formula & symmetry & case & theory & no-phonon line energy for electron trapping by the defect in charge state +2 [eV] & lattice relaxation energy for electron capture by the +2 charge state [eV] & average phonon energy for electron capture in charge state +2 [meV] & lower bound on the electron–phonon coupling strength (Huang–Rhys S) for electron capture at defect charge +2 & classical barrier for nonradiative electron capture in the +2 charge state [eV] \\
\hline
Ca$_3$N$_2$ & R$\bar{3}$c, No. 167 & Co dopant on a Ca site & r²SCAN with HSE06 band edges & 1.04 & 0.58 & 65 & 8.9 & 0.09 \\